[PBE] Y2PtZn (space group P4/mmm): lattice constant a = 3.555 Å, lattice constant c = 7.023 Å
[MACE-MPA-0 (machine-learned potential)] ordered Ta0.5Nb0.5Ga3(110) slab (space group Cmme), 11.5 Å film: surface energy = 1.2 J/m²
[PBE+D3(BJ)] NbOBrI (space group C2): lattice constant a = 14.31 Å, lattice constant b = 3.885 Å, lattice constant c = 7.322 Å, density = 5.331 g/cm³, mean distance to the nearest neighbour = 2.289 Å, β of the conventional cell = 104.8 °
[PET-OMat-S (machine-learned potential)] HgZnS2 (space group P3m1): formation energy = -0.4 eV per atom
[PBEsol] In2AlSb3 (space group Pm): formation energy = -0.1 eV per atom
[PBEsol] YInSi2O7 (space group C2): mean distance from In to its 6 nearest neighbours = 2.175 Å, mean distance from Y to its 6 nearest neighbours = 2.261 Å
[r2SCAN] SbInSeTe2, two-dimensional structure (remark: doubtful): electron affinity = 4.2 eV
[HSE03] TiSiO4 (space group Cmmm), (010) surface, 6.3 Å film: electron affinity = 6.0 eV
[vdW-DF-C09] YCl (space group R-3m), two-dimensional structure, 2 layers: density of states within about 0.2 eV of the Fermi level = 1.602 states/eV per atom
[Stillinger-Weber (force field)] ordered Zn0.5Hg0.5S0.75Se0.25 (space group Pmm2): elastic Debye temperature = 223.5 K
[PBEsol] body-centered cubic Ta(110) slab, 9.3 Å film: mean distance to the nearest neighbour = 2.761 Å, distance between the film's outermost nuclei = 6.761 Å, shortest distance between two atoms = 2.761 Å
[PBE] BaRhAgAs2 (space group I-4m2): formation energy = -0.5 eV per atom
[Tersoff (force field)] ordered Si0.375Ge0.625 (space group P1): volume = 20 Å³ per atom
[MACE-MPA-0 (machine-learned potential)] alpha-quartz SiO2 (space group P3221), (0001) surface, 5.5 Å film: surface energy = 2.2 J/m² [expt.: SiO2 (quartz, P3121): mean surface energy = 0.78 J/m² (powder)]
[PBE+D3(BJ)] La3Al11 (space group Immm): density of states within about 0.4 eV of the Fermi level = 0.342 states/eV per atom
[r2SCAN] ordered LiMg0.75Cd0.25 (space group R-3m), Au_Mg (14-fold site), 16.7% Au: density of states within about 0.4 eV of the Fermi level = 0.348 states/eV per atom